zinc-blende Si0.5Ge0.5 was studied in DFT (LDA), where its theoretical band gap equals 0.46 eV. In the lab, Si0.5Ge0.5 (alloy, amorphous) shows an optical gap of 1.43 eV (film, hydrogenated a-Si,Ge:H, about 50 at.% Ge, magnetron sputtered, Tauc plot).
Within DFT-PBEsol, ordered Sc0.5In0.5N (No. 123) is found to have a theoretical E_g^dir of 0.910 eV.
A sheet of tetragonal FeTe (P4/nmm) (4 layers) was studied in rev-vdW-DF2, where its magnetic moment per atom equals 0.98 μB per atom.
A neutral tin antisite on the hafnium site in SnHfO4 (No. 65) (24-atom supercell, referenced to the pure elements) was studied in TPSS (remark: doubtful: it includes the strain energy of another functional's geometry), where its E_form equals 5.67 eV.
Substitutional indium on the silicon site in hafnium silicate (HfSiO4) (No. 216) (substituted fraction x = 1/4) was studied in DFT-HSE06, where its theoretical maximum bandgap in the neighbourhood of the Fermi energy equals 5.556 eV, its theoretical occupied-unoccupied gap equals 0.000 eV, its net spin magnetization integrated over the cell equals 1 μB and its maximum atom-resolved spin moment equals 0.102 μB. In experiments on undoped HfSiO4 (amorphous), the band gap is 6.0 eV.
ordered Hf0.75Zr0.25S1.5Se0.5 (No. 8) was studied in DFT-PBE, where its theoretical maximum bandgap in the neighbourhood of the Fermi energy equals 0.425 eV and its theoretical occupied-unoccupied gap equals 0.425 eV.
Within DFT-PBE, W2SnHfO10 (No. 8) is found to have a mass density of 7.025 g/cm³, an average nearest-neighbour interatomic distance of 1.896 Å, an a-axis length of 7.691 Å, a unit cell dimension b of 7.641 Å, a unit-cell parameter c of 6.699 Å and a β angle of the conventional unit cell of 97.86 degrees.
Within DFT-PBE, the (10-10) face of hcp nickel (6.5 Å thick) is found to have a vacuum work function of 4.96 eV. Experimentally, Ni (Fm-3m) has a work function of 4.9 eV (approximate value, surface cleanliness uncertain).